When CdSnSi2O7 [C2] (+1.5% biaxial strain in the (001) plane) is calculated with PBE, the lattice parameter a is 6.959 Å, the lattice constant b is 8.770 Å, the unit-cell parameter c is 4.649 Å, the density ρ is 4.798 g/cc, the mean NN distance is 1.737 Å and the min. Sn–1NN distance is 2.070 Å.

We ran PBE on tetragonal lead titanium oxide (uniaxially strained by +0.75% along [110]) and found that its lattice parameter a is 3.857 Å, its unit-cell parameter c is 4.721 Å, its density ρ is 7.166 g/cc, its mean NN distance is 1.995 Å, its min. Ti–1NN distance is 1.746 Å and its largest Ti–ligand distance in the first coordination shell is 1.746 Å. As measured, unstrained PbTiO3 (macedonite, tetragonal perovskite, P4mm) has a density of 7.82 g/cm³. As measured, unstrained PbTiO3 (tetragonal perovskite type, P4mm) has a = 3.896, c = 4.136 Å.

We ran PBEsol on Y2ScInN4 [R3m] and found that its lattice parameter a is 3.352 Å, its unit-cell parameter c is 32.23 Å, its density ρ is 6.252 g/cc, its mean NN distance is 2.334 Å, its min. Sc–1NN distance is 2.264 Å and its largest Sc–ligand distance in the first coordination shell is 2.328 Å.

We ran PBEsol on PtCo3Si4 [R3] and found that its lattice parameter a is 6.363 Å, its unit-cell parameter c is 7.904 Å, its density ρ is 8.703 g/cc, its mean NN distance is 2.350 Å, its min. Pt–1NN distance is 2.418 Å and its largest Pt–ligand distance in the first coordination shell is 2.784 Å.

We ran PBE on NbHfO4 [I41/amd] and found that its lattice parameter a is 5.030 Å, its unit-cell parameter c is 10.11 Å, its density ρ is 8.712 g/cc, its mean NN distance is 2.176 Å, its min. Hf–1NN distance is 2.189 Å and its largest Hf–ligand distance in the first coordination shell is 2.189 Å.

When ordered GeS0.25Te0.75 [Pm] (uniaxially strained by -1% along [001]) is calculated with rev-vdW-DF2, the lattice parameter a is 4.311 Å, the lattice constant b is 4.114 Å, the unit-cell parameter c is 11.79 Å, the density ρ is 5.608 g/cc, the mean NN distance is 2.719 Å and the min. S–1NN distance is 2.507 Å.

We ran PBE+U on Ni12NdEuP7 [P-6] and found that its lattice parameter a is 9.102 Å and its unit-cell parameter c is 3.726 Å.

We ran PBEsol on HfZrTi2Si4 [Pm] (+1.5% uniaxial strain along [010]) and found that its lattice parameter a is 5.110 Å, its lattice constant b is 3.752 Å, its unit-cell parameter c is 6.659 Å, its density ρ is 6.214 g/cc, its mean NN distance is 2.533 Å and its min. Si–1NN distance is 2.433 Å.

We ran PBE on HoCo9Hg2 [P4/mbm] and found that its lattice parameter a is 8.199 Å and its unit-cell parameter c is 4.938 Å.

We ran PBE on AlB2P2Sb [P3m1] and found that its lattice parameter a is 3.618 Å, its unit-cell parameter c is 9.010 Å, its density ρ is 3.777 g/cc, its mean NN distance is 2.136 Å, its min. P–1NN distance is 1.968 Å and its largest P–ligand distance in the first coordination shell is 2.390 Å.

When Heusler AlMn2V is calculated with PBEsol (remark: doubtful), the lattice parameter a is 5.741 Å, the density ρ is 6.592 g/cc and the mean NN distance is 2.486 Å. Experimentally, it has a = 5.874 Å (L21, 298 K).

When Ru3Sr2BaO9 [P4/mmm] is calculated with PBEsol, the lattice parameter a is 3.941 Å, the unit-cell parameter c is 11.79 Å, the density ρ is 6.891 g/cc, the mean NN distance is 2.119 Å, the min. Ru–1NN distance is 1.937 Å and the largest Ru–ligand distance in the first coordination shell is 1.996 Å.

When ordered Ga1.5Al0.5O3 [Cm] (under an applied pressure of 5 GPa) is calculated with PBE, the lattice parameter a is 12.15 Å, the lattice constant b is 3.013 Å, the unit-cell parameter c is 5.794 Å, the density ρ is 5.360 g/cc, the mean NN distance is 1.863 Å and the min. Ga–1NN distance is 1.840 Å.

We ran PBEsol on Nb2Hf3Ti2C7 [Imm2] and found that its lattice parameter a is 3.167 Å, its lattice constant b is 4.482 Å, its unit-cell parameter c is 22.12 Å, its density ρ is 9.534 g/cc, its mean NN distance is 2.213 Å and its min. C–1NN distance is 2.164 Å.

We ran r2SCAN on ordered Si0.25Ge0.75O2 [C2] (uniaxially strained by +1% along [010]) and found that its lattice parameter a is 7.028 Å, its lattice constant b is 7.113 Å, its unit-cell parameter c is 7.014 Å, its density ρ is 3.542 g/cc, its mean NN distance is 1.694 Å and its min. O–1NN distance is 1.622 Å.

When Ge2As2Te5 [P-3m1] is calculated with rev-vdW-DF2, the lattice parameter a is 4.150 Å, the unit-cell parameter c is 16.65 Å, the density ρ is 6.240 g/cc, the mean NN distance is 2.916 Å, the min. Ge–1NN distance is 2.958 Å and the largest Ge–ligand distance in the first coordination shell is 2.982 Å. Experiment gives it a = 4.084, c = 17.01 Å (trigonal) and a density of 6.3 g/cm³ (trigonal, X-ray density).